First-principles data

Compound & Symmetry & Case & Functional & Remark & Result & experimental value \\
\hline
ZrSn2S4Se2 & Cm, #8 & (010)-plane biaxial strain: +0.75% & rVV10 & - & computed band gap 0.2 eV & - \\
SnSi3 & P3m1 & - & HISS+SOC & doubtful & computed smallest direct gap 0.333 eV & - \\
ordered Ni5Sn0.5Ge0.5 & C2/m, #12 & - & r2SCAN & - & mean distance from Sn to its 12 nearest neighbours 2.567 Å; mean distance from Ge to its 12 nearest neighbours 2.527 Å & - \\
Bi2OSe2 & Cmc21, #36 & - & Hartree-Fock & - & computed smallest direct gap 6.658 eV & - \\
fluorite CeO2 & - & - & PBE0 & - & computed band gap 4.4 eV & band gap = 3.19 eV \\
wurtzite MgSe & P63mc, #186 & - & PET-OMAD-S (machine-learned potential) & without LO-TO splitting & highest zone-center phonon frequency 284 cm⁻¹ & - \\
Al4NAs2P & R3m, #160 & - & PBEsol & without LO-TO splitting & highest zone-center phonon frequency 667 cm⁻¹ & - \\
CaLaAsS & R3m, #160 & - & TASK & - & computed band gap 1.6 eV & - \\
CoMn & Pm-3m, #221 & - & MEAM (force field) & without LO-TO splitting & highest zone-center phonon frequency 227 cm⁻¹ & - \\
ordered AgCdI2.5Cl0.5 & Cm, #8 & - & r2SCAN & - & volume 36 Å³ per atom & - \\
Ga5Al2As4Sb3 & R3m, #160 & (10-10)-plane biaxial strain: -0.5% & r2SCAN+D4 & - & energy relative to the unstrained cell 0.529 meV/atom; mean in-plane stress, positive in tension -0.689 GPa & - \\
CaRhNiGe2 & I-4m2 & on the lattice of CaRhNiSi2 & PBEsol & without LO-TO splitting & highest zone-center phonon frequency 303 cm⁻¹ & - \\
In2Al2NSb3 & R3m & - & GAM & - & density of states within about 0.2 eV of the Fermi level 0.174 states/eV per atom & - \\
Mg2Sr & I41/amd, #141 & - & r2SCAN & - & density of states within about 0.4 eV of the Fermi level 0.717 states/eV per atom & - \\
SrAg2PbS4 & I-42m, #121 & -0.75% [100] uniaxial strain & PBEsol & without LO-TO splitting & highest zone-center phonon frequency 322 cm⁻¹ & - \\
BaPt2As & I-42d, #122 & -2% [110] uniaxial strain & HISS & doubtful & density of states within about 0.2 eV of the Fermi level 0.184 states/eV per atom & - \\
Ta4Ni7Ir & C2/m & - & r2SCAN & - & density 13.95 g/cm³; mean distance to the nearest neighbour 2.592 Å; lattice constant a 7.436 Å; lattice constant b 7.374 Å; lattice constant c 6.056 Å; β of the conventional cell 107.9 ° & - \\
BaAgAuF6 & C2, #5 & - & r2SCAN & - & lowest optical phonon at the zone centre (negative if imaginary) 54.90 cm⁻¹ & - \\
Al5Ge3 & P1, #1 & - & HSE06 & doubtful: it relaxed to a cell whose proportions differ from the given one's by over 8% & density of states within about 0.2 eV of the Fermi level 0.175 states/eV per atom & - \\
LuSi & Cmcm, #63 & - & PET-MAD-S 1.6 (machine-learned potential) & without LO-TO splitting & highest zone-center phonon frequency 343 cm⁻¹ & - \\
ordered In0.125Ga0.875Se0.75S0.25 & P3m1, #156 & -2% [11-20] uniaxial strain & r2SCAN+D3(BJ) & - & lattice constant a 3.737 Å; lattice constant c 32.27 Å; density 4.917 g/cm³; mean distance to the nearest neighbour 2.435 Å; shortest distance from Ga to its first shell of neighbours 2.360 Å; longest distance from Ga to its first shell of neighbours 2.604 Å & - \\
NiAs-type ScTe & - & - & PBEsol & without LO-TO splitting & highest zone-center phonon frequency 229 cm⁻¹ & - \\
In4NAs3 & R3m, #160 & (0001)-plane biaxial strain: -2.4% & TM & - & volume 24 Å³ per atom & - \\
Cd4SSe3 & R3m & -1% biaxial strain in the (0001) plane & HISS & - & volume 27 Å³ per atom & - \\